Calculated properties

* Mo3WS8 [Pmm2], Ta_Mo center (site 3 of 3), substituted fraction x = 1/6: MACE-MPA-0+D3(BJ) (machine-learned potential) ΔE_sub -0.41 eV
* PdSe2 [Pbca], Bi_Se center, substituted fraction x = 1/16: r2SCAN+rVV10 ΔE_sub -0.15 eV